First-principles data

Calculations on a Zn atom (bonded to 4 O; 3.51 Å from the defect) at interstitial H (charge -1; as H on metal; nearest metals Zn at 1.7 Å, Zn at 1.8 Å, In at 3.0 Å, Ga at 3.0 Å and In at 3.2 Å) in amorphous InGaZnO_x (In/Ga/Zn molar ratio 2/1/2) with HSE06 on r2SCAN geometries (remark: such values missed their lab check; a learned potential made the glass; usually not the lowest form at this charge; the sign means little, as η is near 1) yield a QCC C_Q for Zn-67 of -20.9 MHz.
Calculations on a Zn atom (bonded to 4 O; to 5 O without the defect; 3.47 Å from the defect) at interstitial H (charge -1; as a hydroxyl; nearest metals Zn at 2.2 Å, Zn at 2.2 Å, Zn at 2.6 Å, In at 2.7 Å and In at 2.9 Å) in amorphous In-Zn mixed oxide with a molar In-to-Zn ratio of 1:2 with DFT-r2SCAN (remark: such values missed their lab check; a learned potential made the glass; it may ionize in a larger cell; metals trap two of the electrons, and in HSE06 such forms are almost never as stable as charge +1) yield a QCC C_Q for Zn-67 of 15.0 MHz and a ηQ of 0.47.
Calculations on a Zn atom (bonded to 4 O; 3.74 Å from the defect) at an O vacancy holding one H (charge +1; as H on metal; the missing O was bonded to 1 Ga and 2 Zn; nearest metals Zn at 1.6 Å, Zn at 1.9 Å, Ga at 2.8 Å, Ga at 3.2 Å and Ga at 3.4 Å) in amorphous Ga-Zn mixed oxide with a molar Ga-to-Zn ratio of 1:1 with LAK on r2SCAN geometries (remark: such values missed their lab check; a learned potential made the glass; includes a lasting rearrangement of the glass; the sign means little, as η is near 1) yield a QCC C_Q for Zn-67 of -11.1 MHz.
Calculations on a Zn atom (bonded to 4 O; 3.89 Å from the defect) at an O vacancy holding one H (charge -1; as H on metal; the missing O was bonded to 3 In; nearest metals In at 1.9 Å, In at 2.0 Å, In at 2.7 Å, Zn at 3.0 Å and Zn at 3.1 Å) in amorphous In-Zn oxide (In:Zn = 2:1) with LAK on r2SCAN geometries (remark: such values missed their lab check; a learned potential made the glass; it may ionize in a larger cell; metals trap two of the electrons, and in HSE06 such forms are almost never as stable as charge +1) yield a QCC C_Q for Zn-67 of -30.1 MHz.
With DFT-r2SCAN, we obtain for a Zn atom (bonded to 4 O; 2.94 Å from the defect) at an O vacancy with one H 4.2 Å away (charge -1; as H on metal; the missing O was bonded to 4 Zn; the metals nearest to the vacant site are Zn at 1.5 Å, Zn at 1.7 Å, In at 2.1 Å, Zn at 2.7 Å and Zn at 3.3 Å) in amorphous InGaZnO_x (In/Ga/Zn molar ratio 1/1/4) (remark: such values missed their lab check; a learned potential made the glass; it may ionize in a larger cell; metals trap two of the electrons, and in HSE06 such forms are almost never as stable as charge +1) a QCC C_Q for Zn-67 of -14.5 MHz and a ηQ of 0.68.
With DFT-r2SCAN, we obtain for a Zn atom (bonded to 4 O; 3.94 Å from the defect) at an O vacancy (charge +2; the missing O was bonded to 1 In and 2 Ga; nearest metals Ga at 1.7 Å, Ga at 2.2 Å, In at 2.3 Å, Zn at 3.1 Å and In at 3.3 Å) in amorphous In-Ga-Zn oxide (In:Ga:Zn = 2:1:1) (remark: such values missed their lab check; a learned potential made the glass; includes a lasting rearrangement of the glass) a QCC C_Q for Zn-67 of 22.0 MHz and a ηQ of 0.07.
With LAK on r2SCAN geometries, we obtain for a Zn atom (with a share of the trapped electrons; neighbours O at 1.97, 2.03 and 2.08 Å; nearest metal Zn at 2.42 Å; 1.64 Å from the defect) at an O vacancy with one H 2.4 Å away (charge -1; as H on metal; the missing O was bonded to 1 In, 1 Ga and 2 Zn; the metals nearest to the vacant site are Zn at 1.5 Å, Zn at 1.6 Å, In at 2.0 Å, Ga at 3.0 Å and Ga at 3.6 Å) in amorphous InGaZnO_x (In/Ga/Zn molar ratio 1/1/2) (remark: such values missed their lab check; a learned potential made the glass; it may ionize in a larger cell; metals trap two of the electrons, and in HSE06 such forms are almost never as stable as charge +1; includes a lasting rearrangement of the glass) a QCC C_Q for Zn-67 of -12.4 MHz and a ηQ of 0.82.
With LAK on r2SCAN geometries, we obtain for a Zn atom (bonded to 4 O; 3.39 Å from the defect) at an O vacancy (charge +2; the missing O was bonded to 4 Zn; nearest metals Zn at 2.1 Å, Zn at 2.4 Å, Zn at 2.5 Å, Zn at 2.5 Å and Zn at 3.0 Å) in amorphous Ga-Zn mixed oxide with a molar Ga-to-Zn ratio of 1:5 (remark: such values missed their lab check; a learned potential made the glass) a QCC C_Q for Zn-67 of 35.0 MHz.
Calculations on a Zn atom (bonded to 4 O; to 5 O without the defect; 2.17 Å from the defect) at an O vacancy (charge +2; the missing O was bonded to 2 In, 1 Ga and 1 Zn; nearest metals Ga at 2.0 Å, In at 2.1 Å, Zn at 2.2 Å, In at 2.2 Å and In at 3.4 Å) in amorphous In-Ga-Zn oxide (In:Ga:Zn = 3:2:1) with LAK on r2SCAN geometries (remark: such values missed their lab check; a learned potential made the glass) yield a QCC C_Q for Zn-67 of 14.3 MHz.
Calculations on a Zn atom (bonded to 4 O; to 5 O without the defect; 2.16 Å from the defect) at an O vacancy (charge 0; the missing O was bonded to 1 Ga and 3 Zn; nearest metals Zn at 1.5 Å, Ga at 1.7 Å, Zn at 2.2 Å, Zn at 2.2 Å and Zn at 3.3 Å) in amorphous Ga-Zn mixed oxide with a molar Ga-to-Zn ratio of 1:2 with DFT-r2SCAN (remark: such values missed their lab check; a learned potential made the glass) yield a QCC C_Q for Zn-67 of 24.3 MHz and a ηQ of 0.22.
With HSE06 on r2SCAN geometries, we obtain for a Zn atom (with a share of the trapped electrons; neighbours O at 1.92, 2.02 and 2.05 Å; nearest metal In at 2.55 Å; 6.4 Å from the defect) at an O vacancy holding one H (charge -1; as H on metal; the missing O was bonded to 3 In and 1 Zn; nearest metals In at 2.0 Å, Zn at 2.4 Å, In at 2.4 Å, In at 2.5 Å and Zn at 2.9 Å) in amorphous InGaZnO_x (In/Ga/Zn molar ratio 2/1/3) (remark: such values missed their lab check; a learned potential made the glass; metals trap two of the electrons, and in HSE06 such forms are almost never as stable as charge +1; includes a lasting rearrangement of the glass; the sign means little, as η is near 1) a QCC C_Q for Zn-67 of -20.6 MHz and a ηQ of 0.98.
Calculations on a Zn atom (neighbours O at 1.93, 1.98 and 2.00 Å; H at 1.70 Å; nearest metal Ga at 2.98 Å; 1.7 Å from the defect) at an O vacancy holding one H (charge -1; as H on metal; the missing O was bonded to 2 Ga and 1 Zn; nearest metals Ga at 1.3 Å, Ga at 1.7 Å, Zn at 2.1 Å, Ga at 3.0 Å and Ga at 3.5 Å) in amorphous InGaZnO_x (In/Ga/Zn molar ratio 1/4/1) with LAK on r2SCAN geometries (remark: such values missed their lab check; a learned potential made the glass; metals trap two of the electrons, and in HSE06 such forms are almost never as stable as charge +1) yield a QCC C_Q for Zn-67 of -14.0 MHz and a ηQ of 0.71.
Calculations on a Zn atom (bonded to 4 O; 3.94 Å from the defect) at an O vacancy (charge +2; the missing O was bonded to 1 In, 1 Ga and 1 Zn; nearest metals Ga at 1.9 Å, Zn at 2.1 Å, In at 3.0 Å, In at 3.1 Å and In at 3.4 Å) in amorphous InGaZnO_x (In/Ga/Zn molar ratio 1/2/1) with LAK on r2SCAN geometries (remark: such values missed their lab check; a learned potential made the glass; the structure isn't a minimum in HSE06; includes a lasting rearrangement of the glass) yield a QCC C_Q for Zn-67 of 25.8 MHz.
Calculations on a Zn atom (bonded to 4 O; 3.45 Å from the defect) at an O vacancy holding one H (charge -1; as H on metal; the missing O was bonded to 1 Ga and 3 Zn; nearest metals Ga at 1.8 Å, Zn at 2.0 Å, Zn at 2.0 Å, Zn at 2.6 Å and In at 3.3 Å) in amorphous InGaZnO_x (In/Ga/Zn molar ratio 1/3/6) with HSE06 on r2SCAN geometries (remark: such values missed their lab check; a learned potential made the glass; it may ionize in a larger cell; metals trap two of the electrons, and in HSE06 such forms are almost never as stable as charge +1) yield a QCC C_Q for Zn-67 of 23.4 MHz.
With HSE06 on r2SCAN geometries, we obtain for a Zn atom (bonded to 4 O; 2.13 Å from the defect) at an O vacancy (charge +2; the missing O was bonded to 2 In and 2 Zn; nearest metals Zn at 2.1 Å, In at 2.2 Å, In at 2.3 Å, Zn at 2.4 Å and Zn at 3.2 Å) in amorphous InGaZnO_x (In/Ga/Zn molar ratio 5/1/6) (remark: such values missed their lab check; a learned potential made the glass) a QCC C_Q for Zn-67 of -18.8 MHz.
Calculations on a Zn atom (bonded to 4 O; 3.43 Å from the defect) at an O vacancy holding two H (charge 0; as two H on metals; the missing O was bonded to 2 Ga and 2 Zn; nearest metals Zn at 1.7 Å, Ga at 2.0 Å, Ga at 2.2 Å, Zn at 2.4 Å and Zn at 3.5 Å) in amorphous Ga-Zn oxide (Ga:Zn = 2:1) with LAK on r2SCAN geometries (remark: such values missed their lab check; a learned potential made the glass) yield a QCC C_Q for Zn-67 of 16.7 MHz.
Calculations on a Zn atom (bonded to 3 O and 1 H; to 3 O without the defect; 1.64 Å from the defect) at interstitial H (charge -1; as H on metal; nearest metals Zn at 1.6 Å, Zn at 1.6 Å, Zn at 2.6 Å, Zn at 2.7 Å and Zn at 2.9 Å) in amorphous In-Zn mixed oxide with a molar In-to-Zn ratio of 1:5 with LAK on r2SCAN geometries (remark: such values missed their lab check; a learned potential made the glass; the structure isn't a minimum in HSE06; usually not the lowest form at this charge; includes a lasting rearrangement of the glass; the sign means little, as η is near 1) yield a QCC C_Q for Zn-67 of -11.8 MHz.
With DFT-r2SCAN, we obtain for a Zn atom (bonded to 4 O; 2.98 Å from the defect) at an O vacancy holding one H (charge +1; as H on metal; the missing O was bonded to 1 In and 3 Zn; nearest metals Zn at 1.8 Å, Zn at 2.0 Å, In at 2.4 Å, Zn at 2.5 Å and Zn at 3.0 Å) in amorphous In-Zn mixed oxide with a molar In-to-Zn ratio of 1:3 (remark: such values missed their lab check; a learned potential made the glass) a QCC C_Q for Zn-67 of -17.8 MHz and a ηQ of 0.57.
With LAK on r2SCAN geometries, we obtain for a Zn atom (neighbours O at 1.90, 1.94 and 2.14 Å; H at 1.62 Å; nearest metal Ga at 3.05 Å; 1.62 Å from the defect) at interstitial H (charge -1; as H on metal; nearest metals Zn at 1.6 Å, In at 1.9 Å, Zn at 2.5 Å, Ga at 3.5 Å and Ga at 3.5 Å) in InGaZnO4 with an amorphous structure (remark: such values missed their lab check; a learned potential made the glass; usually not the lowest form at this charge) a QCC C_Q for Zn-67 of 29.3 MHz and a ηQ of 0.59.
With DFT-r2SCAN, we obtain for a Zn atom (bonded to 4 O; 3.28 Å from the defect) at interstitial H (charge -1; as a hydroxyl; nearest metals Zn at 2.3 Å, Zn at 2.5 Å, In at 2.8 Å, Zn at 3.3 Å and In at 3.3 Å) in amorphous In-Zn mixed oxide with a molar In-to-Zn ratio of 1:1 (remark: such values missed their lab check; a learned potential made the glass; it may ionize in a larger cell; metals trap two of the electrons, and in HSE06 such forms are almost never as stable as charge +1) a QCC C_Q for Zn-67 of 32.9 MHz and a ηQ of 0.59.
Calculations on a Zn atom (bonded to 4 O; to 5 O without the defect; 3.75 Å from the defect) at interstitial H (charge -1; as a hydroxyl; nearest metals Zn at 2.2 Å, In at 2.4 Å, In at 2.5 Å, In at 2.7 Å and In at 3.1 Å) in amorphous In-Zn mixed oxide with a molar In-to-Zn ratio of 5:1 with HSE06 on r2SCAN geometries (remark: such values missed their lab check; a learned potential made the glass; the structure isn't a minimum in HSE06; it may ionize in a larger cell; metals trap two of the electrons, and in HSE06 such forms are almost never as stable as charge +1; includes a lasting rearrangement of the glass) yield a QCC C_Q for Zn-67 of 19.4 MHz.
With DFT-r2SCAN, we obtain for a Zn atom (bonded to 4 O; 3.82 Å from the defect) at an O vacancy holding two H (charge 0; as two H on metals; the missing O was bonded to 3 Ga; nearest metals Ga at 1.9 Å, Ga at 2.1 Å, Ga at 2.6 Å, Ga at 3.0 Å and Ga at 3.4 Å) in amorphous Ga-Zn mixed oxide with a molar Ga-to-Zn ratio of 5:1 (remark: such values missed their lab check; a learned potential made the glass) a QCC C_Q for Zn-67 of 38.9 MHz and a ηQ of 0.80.
Calculations on a Zn atom (bonded to 5 O; 3.56 Å from the defect) at an O vacancy (charge 0; the missing O was bonded to 1 In, 2 Ga and 1 Zn; nearest metals In at 1.6 Å, Ga at 2.0 Å, Zn at 2.1 Å, Ga at 2.2 Å and Zn at 3.6 Å) in amorphous InGaZnO_x (In/Ga/Zn molar ratio 1/3/2) with LAK on r2SCAN geometries (remark: such values missed their lab check; a learned potential made the glass) yield a QCC C_Q for Zn-67 of -18.2 MHz.
With DFT-r2SCAN, we obtain for a Zn atom (bonded to 4 O; 3.45 Å from the defect) at an O vacancy (charge 0; the missing O was bonded to 1 In, 1 Ga and 2 Zn; nearest metals Ga at 1.5 Å, Zn at 1.7 Å, Zn at 2.1 Å, In at 2.4 Å and Zn at 3.4 Å) in amorphous InGaZnO_x (In/Ga/Zn molar ratio 4/2/3) (remark: such values missed their lab check; a learned potential made the glass) a QCC C_Q for Zn-67 of 6.8 MHz and a ηQ of 0.35.